Task: estimate the r2SCAN+rVV10 result for the reaction Ti-O + NH3 → Ti-NH2 + H-O of one molecule with one Ti-O bond in SrTiO3 (amorphous) (at one 1.78 Å bond picked as typical, with the attacked Ti bonded to 4 O, and the leaving O to 1 Ti and 3 Sr at angles of 99°, 108° and 133° to the bond, before the molecule comes) (remark: a learned potential made the glass).
Answer: Bader charge of the attacked Ti 2.15 e and Bader charge of the leaving O -1.27 e